As1 Au3 Ba6 Sb2 (#12), C2/m order | HSE06 | calculated band gap E_g 0.96 eV
Al1 As1 Ga1 N1 (#25), Pmm2 order with 22% unlike pairs | HSE06 | calculated band gap E_g 0.00 eV
intermetallic NbMo₃Co₃ (#187) | PBEsol | calculated band gap E_g 0.00 eV
S4 Te2 Zr3 (#164) | rev-vdW-DF2 | calculated band gap E_g 0.00 eV